r²SCAN run on orthorhombic Ga3Tb2Zn2(021) slab (space group Cmcm, orthorhombic) finished: work function φ = 3.83 eV
r²SCAN run on Y2Pt4AlSi3 (space group P-4m2), (112) surface finished: work function φ = 4.22 eV
r²SCAN run on tetragonal LaNaPb2(111) slab (space group P4/mmm, tetragonal) finished: work function φ = 3.31 eV
r²SCAN run on rhombohedral NOZr3(0001) slab (space group R-3, rhombohedral) finished: work function φ = 4.15 eV
GGA-PBEsol run on A15 Nb3Os(111) slab finished: work function φ = 3.85 eV
r²SCAN run on YNbN2 (space group P63/mmc), (10-12) surface finished: work function φ = 3.48 eV
r²SCAN run on tetragonal Ge2Mn2Sm(001) slab (space group I4/mmm, tetragonal) finished: work function φ = 2.69 eV
r²SCAN run on LaPt2Al2 (space group I4/mmm), (112) surface finished: work function φ = 3.85 eV
r²SCAN run on tetragonal Ge2Hf3(211) slab (space group P4/mbm, tetragonal) finished: work function φ = 3.88 eV
r²SCAN run on LiRhGa2 (space group Fm-3m), (111) surface finished: work function φ = 3.56 eV
r²SCAN run on monoclinic O4RuZn(101) slab (space group P2/c, monoclinic) finished: work function φ = 6.38 eV
r²SCAN+rVV10 run on tetragonal Au2Sc2Tl(201) slab (space group P4/mbm, tetragonal) finished: work function φ = 3.75 eV
r²SCAN run on Ho2NiIn (space group P4/mmm), (110) surface, no spin finished: work function φ = 3.44 eV
r²SCAN+rVV10 run on hexagonal Al5Ba(21-30) slab (space group P6/mmm, hexagonal) finished: work function φ = 3.40 eV
r²SCAN run on ZrVC2 (space group R-3m), (10-14) surface finished: work function φ = 3.75 eV
r²SCAN run on TiPdSi (space group Pnma), (210) surface finished: work function φ = 4.57 eV
r²SCAN run on L12 AlPt3(211) slab finished: work function φ = 5.00 eV
LDA run on monoclinic Ca2GaPt2(11-1) slab (space group C2/c, monoclinic) finished: work function φ = 3.42 eV
GGA-PBEsol run on La3Pd4 (space group R-3), (41-50) surface finished: work function φ = 3.05 eV
GGA-PBEsol run on monoclinic Hf5N2Zr2(20-3) slab (space group C2/m, monoclinic) finished: work function φ = 3.66 eV
r²SCAN run on tetragonal Fe3Pt2(103) slab (space group I4/mmm, tetragonal) finished: work function φ = 4.56 eV
r²SCAN run on tetragonal Be3Pd(112) slab (space group I4/mmm, tetragonal) finished: work function φ = 5.09 eV
r²SCAN run on cubic AlGd3O(221) slab (space group Pm-3m, cubic) finished: work function φ = 3.14 eV
GGA-PBEsol run on tetragonal Nb7Ti(114) slab (space group I4/mmm, tetragonal) finished: work function φ = 4.61 eV
r²SCAN run on Rh2Zn3Sn2 (space group P63/mmc), (10-10) surface finished: work function φ = 4.27 eV
r²SCAN run on tetragonal AlNi4(001) slab (space group I4/m, tetragonal) finished: work function φ = 4.76 eV
GGA-PBEsol run on Sc3Te (space group Cmcm), (010) surface finished: work function φ = 3.80 eV
r²SCAN+rVV10 run on B2 MoTa(211) slab finished: work function φ = 4.07 eV
r²SCAN+rVV10 run on monoclinic C2OZr8(100) slab (space group C2/m, monoclinic) finished: work function φ = 3.56 eV
GGA-PBEsol run on monoclinic Al2Pd13(001) slab (space group C2/m, monoclinic) finished: work function φ = 5.18 eV
r²SCAN run on hcp Tm (space group P63/mmc), (10-10) surface finished: work function φ = 3.48 eV; vs expt.: Tm (P63/mmc): work function = 3.1 eV (polycrystal)
r²SCAN run on B2 OsTi(221) slab (space group Pm-3m, cubic) finished: work function φ = 4.11 eV